## gaseous ZnH(NEtMe), name: (ethylmethylamido)hydridozinc
binary-encounter-Bethe (BEB) theory on G0W0 levels//ωB97X-D3(BJ) results
remark: not checked against measurements
electron-impact ionisation rate coefficient for Maxwellian electrons at kT = 2 eV: 5.4e-16 m³/s
electron-impact ionisation rate coefficient for Maxwellian electrons at kT = 3 eV: 3.5e-15 m³/s
electron-impact ionisation rate coefficient for Maxwellian electrons at kT = 5 eV: 2e-14 m³/s
electron-impact ionisation rate coefficient for Maxwellian electrons at kT = 10 eV: 1e-13 m³/s

## reaction SiH$_2$I$_2$(g) + SiH$_2$Cl$_2$(g) → SiH$_2$ISiHCl$_2$(g) + HI(g)
PW6B95-D3(BJ)//ωB97X-D3(BJ) results
remark: not checked against measurements
Δ‡H at 298 K (singlet PES, referenced to separated reactants): 196.9 kJ/mol

## gas-phase ion-pair formation e⁻ + YCp2(SH) → YCp(SH)⁺ + Cp⁻ + e⁻
ωB97M-V//ωB97X-D3(BJ) results
remark: not checked against measurements
thermodynamic threshold energy at 0 K: 8.35 eV

## diamond cubic Si, copper at an interstitial site adjacent to a tin substitutional (Cu$_\text{i}$–Sn$_\text{Si}$), charge 0, spin 1/2, about C2v symmetry, nucleus: Si with 4 Si at 2.35 to 2.36 Å, 4.8 Å from the atom with the most spin, mean of 2 alike
r²SCAN on HSE06 geometries results
remark: probably depends on the cell's size
local spin population from Voronoi analysis: 0.032 electrons

## amorphous InGaO_x (In/Ga = 2/1), O atom (bonded to 4 In; 2.86 Å from the defect) at interstitial H (charge -1; as a hydroxyl; nearest metals In at 2.6 Å, In at 2.6 Å, Ga at 2.8 Å, Ga at 2.9 Å and In at 2.9 Å)
HSE06 on r²SCAN geometries results
remark: such values missed their lab check; a learned potential made the glass; it may ionize in a larger cell; metals trap two of the electrons, and in HSE06 such forms are almost never as stable as charge +1; includes a lasting rearrangement of the glass
¹⁷O C_Q: 1.99 MHz

## reaction Ru(dmbd)(CO)3* → Ru(dmbd)(CO)2* + CO* on Ru(10-15) precovered with 5.9 O per nm², 1.69 nm² cell, dmbd: 2,3-dimethylbutadiene
rev-vdW-DF2 results
remark: this method missed its lab check on clean surfaces' barriers; the search may have missed a lower arrangement of the layer
forward barrier E$_a$,fwd, referenced to the adsorbed reactant: 0.10 eV
apparent activation barrier, referenced to the gas-phase reactant: -3.14 eV

## wurtzite GaN, niobium dopant on a gallium site (NbGa), charge +1, spin 1/2, about C1 symmetry, nucleus: Ga with 4 N at 1.93 to 1.96 Å, 3.28 Å from the atom with the most spin, the lower in isotropic coupling's size of 2 such
DD-PBE0 on HSE06 geometries results
⁶⁹Ga nuclear quadrupole coupling eQV_zz/h: 10.4 MHz
local spin population from Voronoi analysis: 0.010 electrons

## amorphous InGaO_x (In/Ga = 1/5), O atom (bonded to 2 In and 1 Ga at 1.80 to 2.15 Å), defect-free, melt-quenched sample 3
LAK on r²SCAN geometries results
remark: such values missed their lab check; a learned potential made the glass
¹⁷O C_Q: 4.80 MHz

## amorphous Ga-Zn oxide (Ga:Zn = 5:1), Ga atom (bonded to 4 O at 1.79 to 1.86 Å), defect-free, quenched sample 7
LAK on r²SCAN geometries results
remark: such values missed their lab check; a learned potential made the glass
⁷¹Ga QCC (C_Q): -15.0 MHz

## HfSiO4 (space group I41/amd), Si on Hf's site next to Si on Hf's site, charge +3, spin 3/2, about C1 symmetry, nucleus: Hf with 8 O at 2.04 to 2.33 Å, 4.05 Å from the atom with the most spin
r²SCAN on HSE06 geometries results
remark: the isotropic part lacks core polarization
isotropic component of the ¹⁷⁷Hf hyperfine tensor: -9.38 MHz
¹⁷⁷Hf anisotropic hyperfine parameter b (A∥ = a + 2b): -0.21 MHz

## the reaction O3* → O2* + O* on Ir(111) precovered with 7.8 CO per nm², 1.03 nm² cell
optB88-vdW//rev-vdW-DF2 results
remark: the same calculation in rev-vdW-DF2 missed its lab check on clean surfaces' barriers; the layer rearranges into a higher form than its reference, and a lower one may exist; an adsorbed state may be short-lived; it may split as it lands; no saddle, as the path falls straight to the products; the top lies below the separated reactants or products
ΔE$_{max}$ of the proposed path vs. adsorbed reactant: -0.07 eV

## rhodium interstitial in amorphous Ga$_2$O$_3$, mean of per-cell minimum-energy sites
HSE06 on r²SCAN geometries results
remark: not checked against measurements; a learned potential made the glass; charge or spin leaves the guest in some cells; an electronic state is unsure; inside a band
acceptor ionization energy (0/−1): 3.85 eV

## monoclinic HfO2 (space group P21/c), N on O's site next to a vacancy of O, on the O site with 4 Hf neighbours at a mean 2.20 Å and the O site with 4 Hf neighbours at a mean 2.20 Å, net spin 1 μB at charge 0 and 0 μB at charge -1, in a metastable form at charge 0
HISS results
remark: such values missed their lab check
photon energy of vertical emission on electron capture at charge 0, if radiative: 0.93 eV
vertical defect-to-conduction-band transition energy, initial charge -1: 2.97 eV

## N(CH$_3$)$_2$-precovered (3.9 nm⁻²), Si-terminated TaSi$_2$(10-12) with adsorbed SiH$_3$SiHSiH$_3$, simulation cell of 1.53 nm² in the surface plane
r²SCAN+rVV10//rev-vdW-DF2 results
remark: the same calculation in rev-vdW-DF2 missed its lab check on clean surfaces; the layer rearranges into a higher form than its reference, and a lower one may exist; an adsorbed state may be short-lived
ΔE$_{form}$ (ref. SiH$_4$(g) and H$_2$(g)): -0.69 eV

## the reaction AlH(CH3)2* → Al(CH3)2* + H* on Al-terminated Al3Ta(110) precovered with 8.6 CH3O per nm², 1.4 nm² cell
harmonic transition-state theory on optB88-vdW//rev-vdW-DF2 results
remark: the same calculation in rev-vdW-DF2 missed its lab check on clean surfaces' barriers; the surface itself rearranges; the layer rearranges into a higher form than its reference, and a lower one may exist; an adsorbed state may be short-lived; the layer has a lower arrangement that the search missed; the barrier may be too low, as DFT didn't follow the whole path
log10 k$_{fwd}$ (s⁻¹) at 200 °C: 6.2
log10 k$_{fwd}$ (s⁻¹) at 300 °C: 7.3
log10 k$_{fwd}$ (s⁻¹) at 400 °C: 8.0

## amorphous InGaO_x (In/Ga = 3/1), Ga atom (bonded to 4 O; 3.69 Å from the defect) at interstitial H (charge -1; as H on metal; nearest metals In at 1.7 Å, In at 2.1 Å, In at 2.9 Å, Ga at 3.0 Å and In at 3.6 Å)
LAK on r²SCAN geometries results
remark: such values missed their lab check; a learned potential made the glass; usually not the lowest form at this charge; includes a lasting rearrangement of the glass
⁷¹Ga QCC (C_Q): -20.8 MHz

## H$_2$O adsorbed on the Rh(111) surface with 1.9 preadsorbed EtCp ligands per nm², simulation cell of 1.57 nm² in the surface plane
r²SCAN+rVV10//rev-vdW-DF2 results
remark: the same calculation in rev-vdW-DF2 missed its lab check on clean surfaces; the slab's lower magnetic state isn't used; the clean surface's cell may differ in width; it binds differently on the clean surface
ΔΔE_ads vs. clean surface (positive = weaker binding): 0.14 eV

## In-Ga-Zn oxide (amorphous, 2:1:1 metal atomic ratio), In atom (neighbours O at 2.08, 2.18, 2.21, 2.28 and 2.31 Å; H at 2.02 Å; nearest metal Zn at 2.96 Å; 2.02 Å from the defect) at an O vacancy with one H 2.0 Å away (charge 0; as H on metal; the missing O was bonded to 2 In and 2 Zn; the metals nearest to the vacant site are In at 2.1 Å, In at 2.2 Å, Zn at 2.2 Å, Zn at 2.4 Å and Zn at 3.4 Å)
HSE06 on r²SCAN geometries results
remark: not checked against measurements; a learned potential made the glass; it may ionize in a larger cell; this method's Ga and In couplings were 30 to 70% too small in two measured radicals; the isotropic part lacks core polarization; this form is never the stable one in HSE06
isotropic hyperfine parameter a for In-115: 253 MHz
¹¹⁵In hyperfine coupling tensor principal component (smallest in magnitude): 243 MHz
intermediate-magnitude principal value of the ¹¹⁵In hyperfine tensor: 244 MHz
principal ¹¹⁵In hyperfine coupling constant of greatest magnitude: 273 MHz

## cubic BAs, molybdenum dopant on a boron site (MoB), q = +1, spin state 2S = 2
r²SCAN + T-matrix results
remark: not checked against measurements; leaves out scattering by the defect's spin or reorientation
lowest phonon resonance frequency (sharp or broad resonance) in the scattering phase shifts: 2.6 THz

## Gd-substituted polar orthorhombic HfO$_2$ with Gd on 12.5% of cation sites and 3.12% of the O sites vacant to compensate it, lattice-matched to the polar phase's (111) plane under 0% biaxial strain, own minimum-energy orientation, cation disorder from a single Hf$_{28}$Gd$_4$O$_{62}$ SQS
LDA results
remark: not checked against measurements
energy above the polar Pca2_1 film: 0.0 meV per formula unit

## In-Ga-Zn oxide (amorphous, 1:3:2 metal atomic ratio), O atom (bonded to 1 In and 2 Ga; 3.65 Å from the defect) at an O vacancy with one H 3.6 Å away (charge -1; as H on metal; the missing O was bonded to 1 Ga and 3 Zn; the metals nearest to the vacant site are Zn at 1.2 Å, Ga at 1.6 Å, Zn at 2.4 Å, Ga at 3.0 Å and Ga at 3.5 Å)
r2SCAN results
remark: such values missed their lab check; a learned potential made the glass; metals trap two of the electrons, and in HSE06 such forms are almost never as stable as charge +1
¹⁷O C_Q: 5.64 MHz
quadrupolar asymmetry parameter η$_Q$: 0.45

## the second intermediate in the aqueous cleavage of the Si-Ge bond of Si(GeH3)2(OH)-GeH3 (a cluster model of SiGe) by NH2O⁻, 3 further explicit waters, etchant at 1 mol/L, associative path; at this point: with the bond broken and a new group on the center
ωB97M-V/SMD//B3LYP-D4 results
IAO charge on the central Si atom: 1.07 e
IAO atomic charge on the departing Ge atom: -0.36 e

## amorphous InGaO_x (In/Ga = 1/2), hydroxyl's O at interstitial H (charge -1; with two electrons trapped on metals)
HSE06 on r²SCAN geometries results
remark: such values missed their lab check; a learned potential made the glass; some sites may ionize in a larger cell; some sites aren't minima in HSE06; most sites include a lasting rearrangement of the glass; most sites are probably less stable than at charge +1
average absolute ¹⁷O quadrupole coupling constant C_Q for the 4 sites where O is bonded to 2 In and 1 Ga: 5.05 MHz
average absolute ¹⁷O quadrupole coupling constant C_Q for the 11 sites where O is bonded to 1 In and 1 Ga: 6.28 MHz
average absolute ¹⁷O quadrupole coupling constant C_Q for the 7 sites where O is bonded to 1 In and 2 Ga: 4.47 MHz

## Pca2_1 ZrO$_2$ (001) slab in vacuum (6 cation layers), polar axis: c, biaxial strain: +1.5%, adsorbates per 27 Å² cell: 1 OH⁻ (positive face) + 1 H⁺ (negative face)
PBEsol on r²SCAN+rVV10 geometries results
remark: not checked against measurements; rough, as the bare film leaves this phase
reaction energy relative to the bare film per pair of charges added to the surfaces, with uptake of H$_2$O (negative if favorable): -0.830 eV